harmonic transition-state theory on r2SCAN+rVV10//rev-vdW-DF2 gives the surface reaction CH3CH2CH3_ads → CH3CH2CH2_ads + H_ads on CoAl(110), Al/Co termination (remark: the same calculation in rev-vdW-DF2 missed its lab check on barriers; the slab's lower magnetic state isn't used) a lg(k_fwd/s⁻¹) at 200 °C of 7.1, a lg(k_fwd/s⁻¹) at 300 °C of 7.9, a lg(k_fwd/s⁻¹) at 400 °C of 8.5, a 300 °C reverse rate constant per site at unit coverages, log10(k/s⁻¹) of 4.0 and a log10 of the reaction probability per gas-surface collision at 300 °C of -3.8.

harmonic transition-state theory on optB88-vdW//rev-vdW-DF2 predicts that the reaction CHOH* → CH* + OH* on N/Ti-terminated TiN(100) (remark: the same calculation in rev-vdW-DF2 missed its lab check on barriers) has a lg(k_fwd/s⁻¹) at 200 °C of 10.9, a lg(k_fwd/s⁻¹) at 300 °C of 11.3, a lg(k_fwd/s⁻¹) at 400 °C of 11.6 and a 300 °C reverse rate constant per site at unit coverages, log10(k/s⁻¹) of 3.1.

harmonic transition-state theory on RPBE//rev-vdW-DF2 gives MoO2(NH2)Br* → MoO2(NH)Br* + H* on the Mo/N-terminated β-Mo2N(001) surface a lg(k_fwd/s⁻¹) at 200 °C of -1.7, a lg(k_fwd/s⁻¹) at 300 °C of 1.0 and a lg(k_fwd/s⁻¹) at 400 °C of 2.8.

harmonic transition-state theory on rev-vdW-DF2 predicts that the reaction Ir(EtCp)(chd)* → Ir(EtCp)* + chd* on Ir(211) precovered with 1.6 (EtCp) per nm² (1.82 nm² cell, chd: 1,3-cyclohexadiene) (remark: this method missed its lab check on clean surfaces' barriers; may be too fast, as any rise to the separated fragments isn't counted) has a lg(k_fwd/s⁻¹) at 200 °C of 6.0, a lg(k_fwd/s⁻¹) at 300 °C of 7.3, a lg(k_fwd/s⁻¹) at 400 °C of 8.2 and a log10 of the probability of reaction per impinging gas molecule at 300 °C, provided the layer does not block it of 0.0.

harmonic transition-state theory on rev-vdW-DF2 gives Me-amd* + SiH2* formation from SiH2N(C(CH3)(NCH3))(CH3)* on (100)-oriented, Co/Si-terminated CoSi (Me-amd: N,N'-dimethylacetamidinate) (remark: this method missed its lab check on barriers) a lg(k_fwd/s⁻¹) at 200 °C of 11.4, a lg(k_fwd/s⁻¹) at 300 °C of 11.6, a lg(k_fwd/s⁻¹) at 400 °C of 11.8 and a 300 °C reverse rate constant per site at unit coverages, log10(k/s⁻¹) of 9.5.

harmonic transition-state theory on RPBE//rev-vdW-DF2 gives the surface reaction SiCl2CH2CHCH2(a) → CH2CHCH2(a) + SiCl2(a) over Ni-terminated Ni2Si(100) (δ phase, axes b < a < c) a lg(k_fwd/s⁻¹) at 200 °C of 1.8, a lg(k_fwd/s⁻¹) at 300 °C of 3.7, a lg(k_fwd/s⁻¹) at 400 °C of 5.0 and a 300 °C reverse rate constant per site at unit coverages, log10(k/s⁻¹) of 5.1.

harmonic transition-state theory on optB88-vdW//rev-vdW-DF2 predicts that CH3C(O)CC(CH2)O(ads) → CH3C(O)CC(CH)O(ads) + H(ads) on the Mo(110) surface (remark: the same calculation in rev-vdW-DF2 missed its lab check on barriers) has a lg(k_fwd/s⁻¹) at 200 °C of 3.6, a lg(k_fwd/s⁻¹) at 300 °C of 5.2, a lg(k_fwd/s⁻¹) at 400 °C of 6.3 and a 300 °C reverse rate constant per site at unit coverages, log10(k/s⁻¹) of 3.7.

harmonic transition-state theory on r2SCAN+rVV10//rev-vdW-DF2 gives Si3H8(ads) → SiH3SiHSiH3(ads) + H(ads) on Si-terminated C54-phase TiSi2(111) (remark: the same calculation in rev-vdW-DF2 missed its lab check on barriers; it probably has a faster way to split) a lg(k_fwd/s⁻¹) at 200 °C of 12.6, a lg(k_fwd/s⁻¹) at 300 °C of 12.8, a lg(k_fwd/s⁻¹) at 400 °C of 12.9, a 300 °C reverse rate constant per site at unit coverages, log10(k/s⁻¹) of 9.0 and a log10 of the reaction probability per gas-surface collision at 300 °C of 0.0.

harmonic transition-state theory on r2SCAN+rVV10//rev-vdW-DF2 gives the reaction Mo(N(CH3)2)2* → Mo(CH3NCH2)(N(CH3)2)* + H* on Si-terminated tetragonal MoSi2(112) (remark: the same calculation in rev-vdW-DF2 missed its lab check on barriers; the barrier may be too low, as DFT didn't follow the whole path) a lg(k_fwd/s⁻¹) at 200 °C of 6.4, a lg(k_fwd/s⁻¹) at 300 °C of 7.5, a lg(k_fwd/s⁻¹) at 400 °C of 8.2 and a 300 °C reverse rate constant per site at unit coverages, log10(k/s⁻¹) of 7.6.

harmonic transition-state theory on r2SCAN+rVV10//rev-vdW-DF2 predicts that CF3C(O)CC(O)O(ads) → CF3C(O)CCO(ads) + O(ads) on the Cu(111) surface (remark: the same calculation in rev-vdW-DF2 missed its lab check on barriers) has a lg(k_fwd/s⁻¹) at 200 °C of 6.2, a lg(k_fwd/s⁻¹) at 300 °C of 7.4, a lg(k_fwd/s⁻¹) at 400 °C of 8.3 and a 300 °C reverse rate constant per site at unit coverages, log10(k/s⁻¹) of 8.9.

harmonic transition-state theory on RPBE//rev-vdW-DF2 predicts that the reaction cyclo[CCHCHCHCH]* → cyclo[CCCHCHCH]* + H* on Al-terminated RuAl(100) has a lg(k_fwd/s⁻¹) at 200 °C of -5.8, a lg(k_fwd/s⁻¹) at 300 °C of -2.6, a lg(k_fwd/s⁻¹) at 400 °C of -0.3 and a 300 °C reverse rate constant per site at unit coverages, log10(k/s⁻¹) of -2.2.

harmonic transition-state theory on optB88-vdW//rev-vdW-DF2 predicts that surface decomposition of (CH3)3CN* to CH3C(CH2)(CH3)N* + H* on the Si termination of tetragonal-phase WSi2(112) (remark: the same calculation in rev-vdW-DF2 missed its lab check on barriers) has a lg(k_fwd/s⁻¹) at 200 °C of -3.0, a lg(k_fwd/s⁻¹) at 300 °C of -0.2, a lg(k_fwd/s⁻¹) at 400 °C of 1.8 and a 300 °C reverse rate constant per site at unit coverages, log10(k/s⁻¹) of -5.0.

harmonic transition-state theory on rev-vdW-DF2 gives WOCl4* + Si* -> WOCl3* + SiCl* on W (110) (remark: this method missed its lab check on barriers; the barrier may be far too high, as the path may not begin at the reactant's lowest pose) a log10 of the site-normalized forward rate constant in s⁻¹ at unit coverages, 200 °C of 4.8, a log10 of the site-normalized forward rate constant in s⁻¹ at unit coverages, 300 °C of 6.2, a log10 of the site-normalized forward rate constant in s⁻¹ at unit coverages, 400 °C of 7.2 and a 300 °C reverse rate constant per site at unit coverages, log10(k/s⁻¹) of 1.2.

harmonic transition-state theory on optB88-vdW//rev-vdW-DF2 gives the reaction Si2* → 2 Si* on Si-terminated Mo3Si(110) (remark: the same calculation in rev-vdW-DF2 missed its lab check on barriers) a lg(k_fwd/s⁻¹) at 200 °C of 8.9, a lg(k_fwd/s⁻¹) at 300 °C of 9.5, a lg(k_fwd/s⁻¹) at 400 °C of 10.0 and a 300 °C reverse rate constant per site at unit coverages, log10(k/s⁻¹) of 9.2.

harmonic transition-state theory on r2SCAN+rVV10//rev-vdW-DF2 predicts that the surface reaction AlH(CH3)2F* + TiF3* → Al(CH3)2F* + TiHF3* on the Al-terminated γ-TiAl(110) surface (remark: the same calculation in rev-vdW-DF2 missed its lab check on barriers; the energy of spin polarization is rev-vdW-DF2's; a lower minimum lies just before the saddle; the slab's lower magnetic state isn't used) has a log10 of the site-normalized forward rate constant in s⁻¹ at unit coverages, 200 °C of 13.0, a log10 of the site-normalized forward rate constant in s⁻¹ at unit coverages, 300 °C of 13.1 and a log10 of the site-normalized forward rate constant in s⁻¹ at unit coverages, 400 °C of 13.1.

harmonic transition-state theory on optB88-vdW//rev-vdW-DF2 gives fluorine transfer from adsorbed Al(CH3CH(CH2)CH3)F to the Al/Ir-terminated IrAl(110) surface leaving adsorbed Al(CH3CH(CH2)CH3) (remark: the same calculation in rev-vdW-DF2 missed its lab check on barriers) a lg(k_fwd/s⁻¹) at 200 °C of 3.9, a lg(k_fwd/s⁻¹) at 300 °C of 5.5, a lg(k_fwd/s⁻¹) at 400 °C of 6.6 and a 300 °C reverse rate constant per site at unit coverages, log10(k/s⁻¹) of 12.2.

harmonic transition-state theory on RPBE//rev-vdW-DF2 gives the surface reaction HCHO_ads → HCO_ads + H_ads on NiSi(111), Ni/Si termination a lg(k_fwd/s⁻¹) at 200 °C of 3.5, a lg(k_fwd/s⁻¹) at 300 °C of 5.1, a lg(k_fwd/s⁻¹) at 400 °C of 6.3, a 300 °C reverse rate constant per site at unit coverages, log10(k/s⁻¹) of 4.4 and a log10 of the reaction probability per gas-surface collision at 300 °C of 0.0.

harmonic transition-state theory on rev-vdW-DF2 predicts that CH3N(C)CH2CNCH3(ads) → CH3N(C)CH2CNCH2(ads) + H(ads) on the Ni(111) surface (remark: this method missed its lab check on barriers) has a lg(k_fwd/s⁻¹) at 200 °C of 2.1, a lg(k_fwd/s⁻¹) at 300 °C of 3.9, a lg(k_fwd/s⁻¹) at 400 °C of 5.3 and a 300 °C reverse rate constant per site at unit coverages, log10(k/s⁻¹) of 6.9.

harmonic transition-state theory on rev-vdW-DF2 gives the O-loss step CH3O* → CH3* + O* on the ScSi(010) slab (Sc/Si-terminated, bulk cell edges c < a < b) (remark: this method missed its lab check on barriers) a lg(k_fwd/s⁻¹) at 200 °C of -3.1, a lg(k_fwd/s⁻¹) at 300 °C of -0.2 and a lg(k_fwd/s⁻¹) at 400 °C of 1.9.

harmonic transition-state theory on r2SCAN+rVV10//rev-vdW-DF2 predicts that the surface reaction RhH* → Rh* + H* on the Si-terminated MnP-type RhSi(011) surface (axes b < a < c) (remark: the same calculation in rev-vdW-DF2 missed its lab check on barriers) has a lg(k_fwd/s⁻¹) at 200 °C of 5.4, a lg(k_fwd/s⁻¹) at 300 °C of 6.7, a lg(k_fwd/s⁻¹) at 400 °C of 7.7 and a 300 °C reverse rate constant per site at unit coverages, log10(k/s⁻¹) of 8.7.

harmonic transition-state theory on optB88-vdW//rev-vdW-DF2 predicts that CH3CH2CH2CH2(ads) → CH3CH2CHCH2(ads) + H(ads) on the Rh(211) surface (remark: the same calculation in rev-vdW-DF2 missed its lab check on barriers) has a lg(k_fwd/s⁻¹) at 200 °C of 12.1, a lg(k_fwd/s⁻¹) at 300 °C of 12.2, a lg(k_fwd/s⁻¹) at 400 °C of 12.3 and a 300 °C reverse rate constant per site at unit coverages, log10(k/s⁻¹) of 7.7.

harmonic transition-state theory on r2SCAN+rVV10//rev-vdW-DF2 gives the reaction cyclo[CH(SiH2)CHCHCHCH]* → (Cp)* + SiH2* on Si-terminated TiSi(210) (axes b < c < a) (remark: the same calculation in rev-vdW-DF2 missed its lab check on barriers; the saddle is mainly another motion than the bond's breaking) a lg(k_fwd/s⁻¹) at 200 °C of 6.0, a lg(k_fwd/s⁻¹) at 300 °C of 7.2, a lg(k_fwd/s⁻¹) at 400 °C of 8.0 and a 300 °C reverse rate constant per site at unit coverages, log10(k/s⁻¹) of 3.4.

harmonic transition-state theory on RPBE//rev-vdW-DF2 predicts that CH3C(CH)NH2(ads) → CH3C(C)NH2(ads) + H(ads) on the Co(0001) surface has a lg(k_fwd/s⁻¹) at 200 °C of 8.5, a lg(k_fwd/s⁻¹) at 300 °C of 9.4, a lg(k_fwd/s⁻¹) at 400 °C of 10.0 and a 300 °C reverse rate constant per site at unit coverages, log10(k/s⁻¹) of 8.2.

harmonic transition-state theory on RPBE//rev-vdW-DF2 predicts that the surface reaction AlH(CH3)2F_ads → AlH(CH3)2_ads + F_ads on RhAl(110), Al/Rh termination (remark: a pose with a barely broken bond is lower) has a lg(k_fwd/s⁻¹) at 200 °C of 5.1, a lg(k_fwd/s⁻¹) at 300 °C of 6.5 and a lg(k_fwd/s⁻¹) at 400 °C of 7.5.

harmonic transition-state theory on rev-vdW-DF2 gives the reaction cyclo[C(C)CCC(CC)CHCH]* → cyclo[C(C)CCC(C)CHCH]* + C* on Ru(10-15) (remark: this method missed its lab check on barriers) a lg(k_fwd/s⁻¹) at 200 °C of -3.6, a lg(k_fwd/s⁻¹) at 300 °C of -0.7, a lg(k_fwd/s⁻¹) at 400 °C of 1.4 and a 300 °C reverse rate constant per site at unit coverages, log10(k/s⁻¹) of -0.6.

harmonic transition-state theory on r2SCAN+rVV10//rev-vdW-DF2 predicts that *Ta(CH3)3Cl2 → *Ta(CH2)(CH3)2Cl2 + *H on TaSi2(10-12) (Si-terminated) (remark: the same calculation in rev-vdW-DF2 missed its lab check on barriers; the barrier may be too low, as DFT didn't follow the whole path) has a lg(k_fwd/s⁻¹) at 200 °C of 8.3, a lg(k_fwd/s⁻¹) at 300 °C of 9.2, a lg(k_fwd/s⁻¹) at 400 °C of 9.8, a 300 °C reverse rate constant per site at unit coverages, log10(k/s⁻¹) of 0.5 and a log10 of the reaction probability per gas-surface collision at 300 °C of -2.0.

harmonic transition-state theory on RPBE//rev-vdW-DF2 gives the reaction CHCHC* → C2H2* + C* on Al-terminated θ-CuAl2(001) a lg(k_fwd/s⁻¹) at 200 °C of 0.0, a lg(k_fwd/s⁻¹) at 300 °C of 2.2, a lg(k_fwd/s⁻¹) at 400 °C of 3.8 and a 300 °C reverse rate constant per site at unit coverages, log10(k/s⁻¹) of 6.2.

harmonic transition-state theory on optB88-vdW//rev-vdW-DF2 gives the reaction Nb(N(CH3)2)* → Nb(CH3NCH2)* + H* on Si-terminated NbSi2(10-12) (remark: the same calculation in rev-vdW-DF2 missed its lab check on barriers; the barrier may be too low, as DFT didn't follow the whole path) a lg(k_fwd/s⁻¹) at 200 °C of 3.0, a lg(k_fwd/s⁻¹) at 300 °C of 4.7, a lg(k_fwd/s⁻¹) at 400 °C of 5.9 and a 300 °C reverse rate constant per site at unit coverages, log10(k/s⁻¹) of 6.2.

harmonic transition-state theory on optB88-vdW//rev-vdW-DF2 predicts that the reaction Ni(PF3)4* → Ni(PF3)3* + PF3* on Al/Ni-terminated NiAl(110) precovered with 4.9 Al(CH3) per nm² (slab cell with a surface area of 1.64 nm²) (remark: the same calculation in rev-vdW-DF2 missed its lab check on clean surfaces' barriers; only an estimate, as no saddle converged) has a lg(k_fwd/s⁻¹) at 200 °C of 4.2, a lg(k_fwd/s⁻¹) at 300 °C of 5.5, a lg(k_fwd/s⁻¹) at 400 °C of 6.5 and a 300 °C reverse rate constant per site at unit coverages, log10(k/s⁻¹) of -2.0.

harmonic transition-state theory on rev-vdW-DF2 gives the reaction SiH2CH3* → SiHCH3* + H* on Si-terminated CoSi2(111) (remark: this method missed its lab check on barriers) a lg(k_fwd/s⁻¹) at 200 °C of 11.3, a lg(k_fwd/s⁻¹) at 300 °C of 11.4, a lg(k_fwd/s⁻¹) at 400 °C of 11.6 and a 300 °C reverse rate constant per site at unit coverages, log10(k/s⁻¹) of 8.2.

harmonic transition-state theory on RPBE//rev-vdW-DF2 gives the surface reaction AlBrI_ads → AlI_ads + Br_ads on Al3Sc(111), Al/Sc termination a lg(k_fwd/s⁻¹) at 200 °C of 11.2, a lg(k_fwd/s⁻¹) at 300 °C of 11.5, a lg(k_fwd/s⁻¹) at 400 °C of 11.6 and a 300 °C reverse rate constant per site at unit coverages, log10(k/s⁻¹) of 10.1.

harmonic transition-state theory on r2SCAN+rVV10//rev-vdW-DF2 gives the reaction cyclo[CH(SiCl)CHCHCHCH]* → cyclo[CH(Si)CHCHCHCH]* + Cl* on Si-terminated NiSi2(111) (remark: the same calculation in rev-vdW-DF2 missed its lab check on barriers) a lg(k_fwd/s⁻¹) at 200 °C of 5.8, a lg(k_fwd/s⁻¹) at 300 °C of 7.0, a lg(k_fwd/s⁻¹) at 400 °C of 7.8 and a 300 °C reverse rate constant per site at unit coverages, log10(k/s⁻¹) of 6.1.